Simulation summary

pristine Pd(111), surface Pd atom (bonded to 9 Pd, and to O of the adsorbate; level with the adsorbate-free surface's top heavy atom) beside intact adsorbed acetylacetone (enol), at a coverage of 0.95/nm² by r2SCAN ΔSCF on r2SCAN+rVV10 geometries (remark: its lab check passed, but had no case like this) → core-level Pd 3d5/2 binding energy (from the Fermi level, calibrated to one measured line) 335.11 eV, core-level Pd 3d5/2 binding-energy shift (relative to the substrate's own line) 0.03 eV, initial-state part of the Pd 3d5/2 shift (relative to the substrate's own line) -0.01 eV, final-state (screening) part of the Pd 3d5/2 shift (relative to the substrate's own line) 0.04 eV